VIr5 in Cmmm by RPA@r2SCAN (remark: doubtful: it includes the strain energy of another functional's geometry) -> enthalpy of formation -0.33 eV per atom
trichromium dicarbide in Cmcm, -1.2% uniaxial strain along [010] by optB86b-vdW -> density of electronic states g(E) within roughly 0.2 eV on either side of the Fermi level 0.761 states/eV per atom
TiHf5C4N2 in C2/m by BEEF-vdW -> density of electronic states g(E) within roughly 0.4 eV on either side of the Fermi level 0.179 states/eV per atom
A15 AlMo3 in Pm-3n, +2.25% biaxial strain in the (111) plane, other dimensions held by EAM (force field) -> total energy per atom referenced to zero strain 25.20 meV atom⁻¹, half-trace of the in-plane stress tensor (compression negative) 10.72 GPa
Zn2CdSnO4 in P3m1 by MACE-MPA-0 (machine-learned potential) (remark: without LO-TO splitting) -> highest optical phonon frequency at Γ 512 cm⁻¹
GePBr in P63mc, at 2 GPa by rev-vdW-DF2 -> volume per atom 21.8 Å3/atom
HgLiSeH in R-3m by TASK -> m_e* 0.21 mₑ
Ni3Pt2CoFe2 in Pmmm, at 8 GPa by DFT-r2SCAN -> density of electronic states g(E) within roughly 0.2 eV on either side of the Fermi level 0.420 states/eV per atom, spin polarisation near the Fermi level -28.20 %, maximum local spin moment 3.219 Bohr magnetons
C14H20CuF12N2O2 in P2/c, at 1.5 GPa by HSE03 -> net magnetic moment μ 0.02 μB/atom
K3MgZn2Sb3O12 in C2 by SevenNet-l3i5 (machine-learned potential) -> wavenumber of the lowest-lying optical phonon at the Brillouin zone centre (negative if imaginary) 37.59 cm⁻¹
cubic double perovskite TaBiBa2O6, at 10 GPa by revTPSS -> hole eff. mass (directional harmonic avg.) 0.343 mₑ
HfTiCoIn in P4mm, -2% uniaxial strain along [110] by SOGGA -> density of electronic states g(E) within roughly 0.2 eV on either side of the Fermi level 1.142 states/eV per atom, average Fermi velocity 2.058 10⁵ m/s, spin polarisation near the Fermi level 5.66 %, maximum local spin moment 0.639 Bohr magnetons
SnCo4U in F-43m by DFT (LDA) -> enthalpy of formation -0.15 eV per atom
KLiZnS2 in I-4m2 by SCAN+rVV10 -> volume per atom 19.9 Å3/atom
In3GaAs2Sb2 in Pmm2 by N12 -> wavenumber of the lowest-lying optical phonon at the Brillouin zone centre (negative if imaginary) 34.85 cm⁻¹
InCuSbTe4 in Imma by DFT-r2SCAN -> density 6.267 g/cm³, mean NN distance 2.696 Å, unit-cell parameter a 8.331 Å, lattice parameter b 8.466 Å, c-axis lattice parameter 12.18 Å, mean first-shell distance at the Te site 2.584 Å
Mo2HfSe4Te2 in Cm by r2SCAN+rVV10 -> enthalpy of formation -0.71 eV per atom
AuIn2 in Pnma, +1.6% biaxial strain in the (100) plane by DFT-r2SCAN -> unit-cell parameter a 7.352 Å, lattice parameter b 4.241 Å, c-axis lattice parameter 8.756 Å, density 10.38 g/cm³, mean NN distance 2.855 Å, minimum distance from In to its nearest neighbors 2.777 Å [measured: unstrained AuIn2 (Fm-3m): density 10.3 g/cm³]
PdZrGe in Pnma by DFT-r2SCAN -> calculated bandgap 0.00 eV
MnAgNaTe2 in Cm, at 1.5 GPa by DFT-r2SCAN -> net magnetic moment μ 0.00 μB/atom
TaNbPd in P4/nmm, -1.5% biaxial strain in the (001) plane by DFT-PBEsol -> volume per atom 16.3 Å3/atom
KLiAgF6 in P-31c by DFT-r2SCAN -> density 3.238 g/cm³, mean NN distance 2.059 Å, unit-cell parameter a 5.225 Å, c-axis lattice parameter 11.62 Å, average K-site bond length (6 nearest neighbors) 2.628 Å
PdO2F5 in P1, at 0.5 GPa by r2SCAN+rVV10 -> density of electronic states g(E) within roughly 0.2 eV on either side of the Fermi level 0.676 states/eV per atom
AlIn3P2As2 in Cmm2 by r2SCAN0 -> calculated bandgap 2.36 eV
Yb4P2O in I4/mmm by DFT-HSE06 -> density 8.815 g/cm³, mean NN distance 2.492 Å, unit-cell parameter a 4.422 Å, c-axis lattice parameter 14.84 Å, average P-site bond length (9 nearest neighbors) 3.057 Å
IrMnTiGe in F-43m by MACE-MPA-0+D3(BJ) (machine-learned potential) -> G_Hill 86.91 GPa, modulus of elasticity (Hill average) 229.3 GPa, c11 283.6 GPa, c12 175.7 GPa, c44 119.6 GPa, VRH Poisson's ratio 0.319
Ni8AuCoV2 in P-4m2 by DFT-PBEsol -> density 10.04 g/cm³, mean NN distance 2.381 Å, unit-cell parameter a 4.586 Å, c-axis lattice parameter 6.503 Å, average Co-site bond length (16 nearest neighbors) 2.690 Å
Ag4CuAuBi2Te8 in I-4m2 by DFT-PBEsol -> calculated bandgap 0.00 eV
NiZrSi2 in Cmcm by DFT-HSE06 -> density of electronic states g(E) within roughly 0.2 eV on either side of the Fermi level 0.165 states/eV per atom
C2H6S2 in P212121, +3% shear strain between [100] and [010] by HSE06+D3(BJ) -> calculated bandgap 5.35 eV
Co3Rh in P-6m2 by DFT-PBEsol -> unit-cell parameter a 2.554 Å, c-axis lattice parameter 8.074 Å, density 10.19 g/cm³, mean NN distance 2.460 Å
NbMo2Ge2Si4 in Fmm2 by DFT-PBEsol -> volume per atom 14.2 Å3/atom